rhombohedral perovskite lanthanum gallate by SCAN+rVV10 -> ΔH_f -3.09 eV atom⁻¹